transition-state theory on RPBE with r²SCAN+rVV10's prefactor run on isolated In adatom at a close-packed step edge of Ir(100) (remark: the same calculation in r2SCAN+rVV10 missed its lab check on barriers) finished: rate constant k(25 °C) per path for descent of the step by hopping = 140 s⁻¹, rate constant k(100 °C) per path for descent of the step by hopping = 18000 s⁻¹, rate constant k(250 °C) per path for descent of the step by hopping = 4.5e+06 s⁻¹, rate constant k(400 °C) per path for descent of the step by hopping = 9.6e+07 s⁻¹